{"compound": "Hf2Sn3Se10", "space_group": "C2/m", "method": "r2SCAN+D3(BJ)", "smallest first-neighbour distance of selenium [Å]": 2.664, "longest center-to-vertex distance in the Se coordination polyhedron [Å]": 2.751}
{"compound": "ordered ZnS0.5Se0.25Te0.25", "space_group": "Pm", "method": "hybrid DFT (HSE06)", "smallest first-neighbour distance of selenium [Å]": 2.424, "longest center-to-vertex distance in the Se coordination polyhedron [Å]": 2.503}